Calculated properties

φ-Mn3Al10 | r2SCAN meta-GGA | minimum site-exchange energy of two unlike atoms 1.06 eV
LiCaAlF6 (space group P-31c) | r2SCAN meta-GGA | r2SCAN electronic dielectric constant 1.99
LaY3Mn4Si4 (space group P4mm, #99) | r2SCAN meta-GGA | mean atomic volume 20.1 Å³/atom
modified-fluorite ruthenia, (111)-oriented surface | r2SCAN meta-GGA | surface formation energy 1.46 J/m^2
Y2O2(O2) (space group C2/m, #12) | HSE06 hybrid DFT | magnetic moment per atom 0.00 μ_B/atom
Mn13Ge2 (space group P-1) | r2SCAN meta-GGA | Wulff shape elongation 1.11 | flatness of the equilibrium crystal shape 1.02 | dominant facet family's share of the equilibrium crystal shape (ECS) area 15 % | surface energy weighted by Wulff facet area fractions 1.445 J/m^2 | energy of formation of a 5 nm nanocrystal 0.133 eV per atom
G-phase Hf6Ni16Ge7 | r2SCAN meta-GGA | crystal density 10.99 g/cc | energy relative to the most stable decomposition products -33 meV/atom | cohesive energy Ec 5.41 eV per atom | Fermi-level density of states 0.52 per eV per atom
Li8YMg48Sc7O64 (space group I4/mmm, #139) | r2SCAN meta-GGA | crystal density 3.64 g/cc | energy relative to the most stable decomposition products 29 meV/atom | cohesive energy Ec 5.43 eV per atom
Sc4V2O9 (space group P-3c1), (0001) surface | r2SCAN meta-GGA | surface formation energy 1.45 J/m^2
CaNb3O6 (space group Immm), ion: Cu, by: interstitial, directions: 1 | a learned potential (on structures that it relaxed and DFT didn't) | MLFF-predicted migration energy Em of Cu_i along the easiest route 2.999 eV
RaCu2BiSb (space group P4/nmm, #129) | r2SCAN+rVV10 | shear modulus μ 28 GPa | Young's modulus (Y) 73 GPa
low-temperature lithium orthoarsenate | HSE06 hybrid DFT | computed lowest direct bandgap 6.69 eV | computed E_gap with SO coupling 6.55 eV